DFT results

| compound | symmetry | theory | result |
|---|---|---|---|
| triclinic C12H36AgBiI12N4 | P-1 | r²SCAN+rVV10 | hole density of states mass 1.2 m_e; effective density of valence states at 300 K 3.3e+19 per cm³; distance to the next valence band 0.52 eV |
| tetragonal C1 Cu1 La2 Ni1 | P4/mmm | DFT (r2SCAN) | volume 20.6 Å³ per atom |
| tetragonal Ba1 Na1 O4 U1 | I4mm | r²SCAN+U | field gradient Vzz (Na) -1.08 ×10²¹ V/m²; field gradient's asymmetry (Na) 0.00; quadrupole coupling size (Na) 2.73 MHz; highest NQR line (Na) 1.36 MHz; field gradient Vzz (Ba) -13.2 ×10²¹ V/m²; field gradient's asymmetry (Ba) 0.00 |
| orthorhombic Mn1 Pt1 Zn4 | Cmmm | DFT (r2SCAN) | energy of formation -0.30 eV per atom |
| orthorhombic Ca1 Ga1 In2 Sn1 | Cmcm | DFT (r2SCAN) | reflectance (450 nm) 79 %; reflectance (550 nm) 81 %; reflectance (633 nm) 80 %; reflectance (650 nm) 80 % |
| KBi3O4Cl2 | Cmcm | r²SCAN shifted to the HSE06 gap | refractive index at 589 nm (along a) 2.24; refractive index at 589 nm (along b) 2.10; refractive index at 589 nm (along c) 2.23 |
| hexagonal As2 Bi1 Hf4 Sb1 | P-6m2 | DFT (r2SCAN) | states at the Fermi level per eV per atom of its element (As 4p) 0.020 |
| orthorhombic K2 Np2 S5 | Cmce | hybrid DFT (HSE06) | calculated band gap 0.67 eV |